{"formula": "(101)-oriented alpha-cristobalite SiO₂ with 4.9 Q3 Si-OH surface sites per nm²", "case": "band of the Hf-N stretch of N bonded to two C and Hf (mixed with the rock of CH3 bonded to N; symmetric N-C stretch of CH3 bonded to N; one mode per cell) at the reacting site after the step O-Hf(C5H5)(NMe2)2* → O-HfH(C5H5)(NMe2)* + MeN=CH2 (earlier: HfCp(NMe2)3 binds at O-H and loses NMe2 as HNMe2), 1.6 nm² cell", "xc": "rev-vdW-DF2", "remark": "such values missed their lab check in r2SCAN+rVV10; the product may have lower forms", "harmonic frequency [cm-1]": 528}
{"formula": "β-Si₃N₄(0001) with 6.0 NH₂/nm² and 6.0 NH/nm²", "case": "band of the antisymmetric Si-O stretch of O bonded to C and Si (one mode per cell) at the reacting site after the step N-H* + SiPh(OMe)3 → N-SiPh(OMe)2* + MeOH, 1.5 nm² cell", "xc": "rev-vdW-DF2", "remark": "such values missed their lab check in r2SCAN+rVV10; the product may have lower forms", "harmonic frequency [cm-1]": 792}
{"formula": "hydroxylated (1̄11) face of monoclinic-phase HfO₂ with singly coordinated OH at 2.3 nm⁻² and bridging OH at 2.3 nm⁻²", "case": "band of the torsion of OH bonded to Hf (one mode per cell) at the reacting site before the step O-H* + O-MoO2Cl* → (O)2MoO2* + HCl (earlier: MoO2Cl2 binds at O-H and loses Cl as HCl), 1.3 nm² cell", "xc": "GGA-PBEsol", "remark": "such values missed their lab check in r2SCAN+rVV10; other bonds also changed, which the equation doesn't show", "harmonic frequency [cm-1]": 528}
{"formula": "Si(100)-(2×1):H with one H bonded to each Si of every dimer", "case": "band of the antisymmetric stretch of H bonded to two B (the lower in wavenumber of 2 such; one mode per cell) at the reacting site after the step Si-H* + B2H6 → Si-B2H5* + H2, 1.2 nm² cell", "xc": "r2SCAN+rVV10", "remark": "the product may have lower forms", "harmonic frequency [cm-1]": 1626, "harmonic frequency with H replaced by D [cm-1]": 1187}
{"formula": "amorphous InGaZnO4 with 6.9 OH per nm²", "case": "band of the rock of SiH3 bonded to O (mixed with the skeletal bend at SiH3 bonded to O; 2 modes per cell) at the reacting site after the step O-H* + SiH3(NiPr2) → O-SiH3* + HNiPr2, 1.2 nm² cell", "xc": "rev-vdW-DF2", "remark": "such values missed their lab check in r2SCAN+rVV10; one small patch, and a learned potential made the glass; the product may have lower forms", "harmonic vibrational frequency (intensity-weighted average) [cm-1]": 702}
{"formula": "bare ruthenium (0001) substrate", "case": "band of the antisymmetric C-H stretch of CH3 bonded to C (4 modes per cell) at the reacting site before the step ZnEt* → Zn* + Et* (earlier: ZnEt2 dissociates at its bond to Et), 1.0 nm² cell", "xc": "GGA-PBEsol", "remark": "such values missed their lab check in r2SCAN+rVV10", "harmonic vibrational frequency (intensity-weighted average) [cm-1]": 2988}